Computed values

Compound; Space group; System; observed; Theory; Remark; Result
InGaAl₂N₄; I-42m; +4.5% shear, axes [100] and [001]; -; PBE+D3(BJ); -; "elastic strain energy 10.01 meV/atom; shear stress 6.064 GPa"
Li₈SiGeO₈; Amm2; under uniaxial strain of -0.8% in the [010] direction; -; DFT-PBEsol; -; "elastic strain energy 0.348 meV/atom; applied uniaxial stress (σ > 0 for tension) -1.158 GPa"
ZrTiV₂N₄; P2/m; -; -; DFT-PBE; doubtful; ΔH_f -1.32 eV/atom
Mo₄SeTe₇; P3m1; -; -; rVV10; -; compression modulus 41 GPa
NiAl; R-3m; +1.6% equibiaxial strain in (0001); unstrained NiAl (Pm-3m): density = 5.88 g/cm³ (polycrystal, 99.5% dense, field-sintered); DFT-PBE; -; "lattice parameter a 2.775 angstrom; lattice constant c 11.61 angstrom; density 5.512 g/cm3; average nearest-neighbor distance 2.513 angstrom; minimum first-shell coordination distance d_min of Al 2.513 angstrom; largest Al–ligand distance in the first coordination shell 2.775 angstrom"
AsTe; Fm-3m; -; -; DFT-PBE; -; V/N 26.1 Å³ per atom
InGa₂N₃; Cm; -1% equibiaxial strain in (100); -; PET-OMAD-S+D3(BJ) (machine-learned potential); -; "elastic strain energy 2.740 meV/atom; avg. in-plane stress (+ = tension) -3.595 GPa"
TiO2; Pnma; +0.75% shear strain between [100] and [010]; unstrained TiO2 (anatase, I41/amd): electron mass = 1 m_e (single crystal); DFT (r2SCAN); -; m_e* 2.26 mₑ
SiGe; Ama2; under uniaxial strain of -0.8% in the [100] direction; -; DFT (LDA); -; "elastic strain energy 0.656 meV/atom; applied uniaxial stress (σ > 0 for tension) -1.279 GPa"
Hg₂AuBi; F-43m; 6 GPa; -; DFT (r2SCAN); -; "electronic density of states near the Fermi level (within about 0.2 eV) 0.458 states/eV per atom; average Fermi velocity 8.641 10⁵ m/s"
Ta2WMoC4; Amm2; +3% biaxial strain in the (010) plane, other dimensions held; -; DFT (r2SCAN); -; "average nearest-neighbor distance 2.233 angstrom; minimum first-shell coordination distance d_min of C 2.221 angstrom; largest C–ligand distance in the first coordination shell 2.344 angstrom"
SnMoSe₂Te₂; P-6m2; -; -; optB88-vdW; -; electronic density of states near the Fermi level (within about 0.2 eV) 0.369 states/eV per atom